First-principles data

formula & symmetry & system & theory & remark & result \\
\hline
isolated neutral P–Ag atom pair & - & lowest electronic state found, head-on collision, by centre-of-mass energy & scalar-relativistic Hartree-Fock & not checked against measurements & internuclear separation at closest approach for E = 1 eV 2.002 Å; internuclear separation at closest approach for E = 3 eV 1.821 Å; internuclear separation at closest approach for E = 10 eV 1.555 Å; internuclear separation at closest approach for E = 30 eV 1.287 Å; internuclear separation at closest approach for E = 100 eV 1.014 Å; internuclear separation at closest approach for E = 300 eV 0.791 Å \\
the gas-phase reaction Zn(NEtMe)2 → Zn(NEtMe) + NEtMe & - & - & a collision-limit estimate on PBE0-D3(BJ) & not checked against measurements & log10 of an upper bound on the high-pressure rate constant in s⁻¹ at 200 °C -10.6; log10 of an upper bound on the high-pressure rate constant in s⁻¹ at 300 °C -5.2; log10 of an upper bound on the high-pressure rate constant in s⁻¹ at 400 °C -1.4 \\
F occupying the oxygen site in a-InGaZnO$_4$ & - & at an O site originally bonded to Ga at 1.89 Å, Ga at 1.89 Å, In at 2.20 Å & r2SCAN & a learned potential made the glass; not checked against measurements; one site in one model & O vacancy filling energy relative to ½F$_2$ (q = 0 empty, q = +1 filled, E$_F$ at the CBM, negative if exothermic) -5.06 eV; O vacancy filling energy relative to ½F$_2$ (q = +2 empty, q = +1 filled, E$_F$ at the CBM, negative if exothermic) -3.81 eV \\
O_i defect in amorphous In-Ga oxide, cation ratio In:Ga = 2:1 & - & at a site where it rests at charge 0 as a peroxide ion, with O bonded to In at 2.10 Å, In at 2.12 Å, and O bonded to In at 2.27 Å, In at 2.33 Å & HSE06 (relaxed in HSE06) & a learned potential made the glass; not checked against measurements, and a related check on crystals missed; one site in one model & charge-state transition level (0/-) under the CBM 0.33 eV; charge-state transition level (-/2-) under the CBM 1.30 eV; charge-state transition level (0/2-) referenced to the VBM 1.77 eV; charge-state transition level (0/-) referenced to the VBM 2.26 eV; charge-state transition level (-/2-) referenced to the VBM 1.28 eV \\
H_i defect in amorphous In-Ga oxide, cation ratio In:Ga = 1:2 & - & mean over O sites bonded to 3 In + 1 Ga & r2SCAN & a learned potential made the glass; not checked against measurements & energy offset from the mean O site, q = +1 0.15 eV \\
short-circuited Pt(111)/wurtzite Al$_{0.67}$Sc$_{0.33}$N(0001)/Pt(111) capacitor & - & 8 cation planes thick, ordered alloy with zigzag chains of the rarer cation, at -2% biaxial strain, fcc Pt strained to fit the film, abrupt single-domain model & spin-polarized r²SCAN+rVV10 on geometries relaxed without spin & the same calculation in HSE06 missed its lab check & electron Schottky barrier height with polarization pointing away from the interface 2.08 eV; Φ$_n$ (P pointing toward the interface) 2.49 eV; Φ$_p$ (P pointing away from the interface) 1.52 eV; Φ$_p$ (P pointing toward the interface) 1.11 eV \\
OH⁻-mediated Si–N bond breaking in the Si(NH$_2$)$_3$-NHSi(NH$_2$)$_3$ cluster model of silicon nitride in water & - & 3 further explicit waters, etchant at 1 mol/L, associative path & ωB97M-V/C-PCM//B3LYP-D4 & this method missed its lab check & ΔG(separated reactants → reactant complex) at 25 °C 36.6 kJ/mol; first transition-state free energy referenced to the reactants at infinite separation (silicon–oxygen bond formation, 25 °C) 84.7 kJ/mol; G$_{rel}$ of the 1st intermediate (adduct, T = 25 °C, referenced to separated reactants) 56.4 kJ/mol; ΔG(separated reactants → adduct Int2) at 25 °C 32.5 kJ/mol; ΔG(TS3, H transfer) vs. separated reactants at 25 °C 72.2 kJ/mol; Gibbs energy ΔG at 25 °C of the third intermediate (an adduct) referenced to infinitely separated reactants 74.6 kJ/mol \\
aqueous conversion of [LaF4(OH)(H2O)]²⁻ (octahedral, singlet) to [LaF4(OH)(H2O)2]²⁻ (capped trigonal prismatic, singlet) & - & balanced by liquid water & ωB97M-V/SMD//B3LYP-D4 with 12 explicit outer waters and a learned potential's vibrations & not checked against measurements; unsure by about 10 kJ/mol & change in standard Gibbs free energy at 25 °C 19.0 kJ/mol \\
gaseous Ni(iPr-amd) & - & name: (N,N'-diisopropylacetamidinato)nickel & PBE0-D3(BJ)//ωB97X-D3(BJ) & not checked against measurements & vertical IP 6.28 eV; adiabatic ionisation energy 6.10 eV; vertical electron affinity (VEA) 0.32 eV \\
TiN(100) (clean surface) & - & reaction InCp → C5H4In* + H* (by C-H scission, with the H going to the surface's N; InCp = (cyclopentadienyl)indium), 1.16 nm² cell & r²SCAN+rVV10 & not checked against measurements; its electronic state is in doubt & reaction energy to the adsorbed products, relative to the separated reactants 0.18 eV \\
zincblende Si$_{0.5}$Ge$_{0.5}$ & F$\bar{4}$3m, no. 216 & point defect B$_{\mathrm{i}}$, an ordered alloy, charge 0, spin 1/2, about Cs symmetry, nucleus: Si with 1 B at 1.95 Å and 3 Ge at 2.38 to 2.45 Å, 3.31 Å from the atom with the most spin & PBEsol on HSE06 geometries & this charge is never the stable one; the isotropic part lacks core polarization & Fermi-contact hyperfine coupling a for silicon-29 -70.0 MHz; anisotropic HF interaction constant b for ²⁹Si (defined by A∥ = a + 2b) -1.64 MHz \\
polar orthorhombic (Pca21) ZrO2 with Y on 6.25% of the cation sites and compensating vacancies on 1.56% of the O sites, with the dopants filling adjacent cation planes in turn, normal to the polar phase's b axis & - & stress-free, Zr30Y2O63 cell, uniform polarization reversal with the polar and spacer layers swapping roles & r2SCAN & not checked against measurements & activation barrier for ferroelectric switching 27.9 meV per formula unit; total energy change on polarization reversal with the dopant configuration frozen 9.3 meV per formula unit; spontaneous polarization P$_s$ (half the switched charge along c) 46.0 μC/cm2 \\